First-principles data

- MgZn2O3 [P3m1], Cu substituting for Zn (site 1 of 4), 1 in 12: PBEsol0 computed HOMO-LUMO gap 2.982 eV, net spin magnetic moment per cell 1 μ_B, maximum spin magnetic moment on a single atom 0.782 μ_B
- In2Ga2AlP5 [Cm], neutral P vacancy (site 5 of 5), 30-atom cell: LDA computed HOMO-LUMO gap 0.000 eV
- TiZrS4 [P-3m1], phosphorus-for-sulfur substitution (next to 3 Zr), site fraction 1/16: r2SCAN0 (remark: doubtful: the step to a band edge, which was taken from another method's bands, may not hold here) computed HOMO-LUMO gap 0.000 eV
- Zn2MgTe3 [P3m1], antimony-for-magnesium substitution, site fraction 1/4: HSE computed HOMO-LUMO gap 0.101 eV, maximum spin magnetic moment on a single atom 0.311 μ_B
- In6PAs5 [P1], neutral missing indium atom (site 6 of 6), 24-atom supercell: LDA computed HOMO-LUMO gap 0.000 eV
- tetradymite-type Sb2SeTe2 [R-3m], iodine-for-selenium substitution, 25% I substitution: r2SCAN+D3(BJ) computed HOMO-LUMO gap 0.000 eV
- SnCuF6 [P-1], lead-for-tin substitution, site fraction 1/4: HSE computed HOMO-LUMO gap 3.023 eV, net spin magnetic moment per cell 4 μ_B, maximum spin magnetic moment on a single atom 0.860 μ_B
- thortveitite-type cadmium pyroarsenate, nitrogen-for-oxygen substitution (site 2 of 3), site fraction 1/21: PW91 computed HOMO-LUMO gap 0.527 eV
- vacancy-ordered double perovskite rubidium hexabromostannate [Fm-3m]: HSE computed HOMO-LUMO gap 2.328 eV
- Cs2AgSbBr6 double perovskite [Fm-3m], Te substituting for Br, 1 in 18: r²SCAN computed HOMO-LUMO gap 0.000 eV
- Sn3HfS8 [Cm], bismuth-for-tin substitution (site 3 of 3), site fraction 1/6: PBEsol0 computed HOMO-LUMO gap 0.000 eV
- TiWAs2 [Imm2], under +1% of biaxial strain in the (010) plane ({100} on the underlying tetragonal axes): GGA-PBEsol computed HOMO-LUMO gap 0.000 eV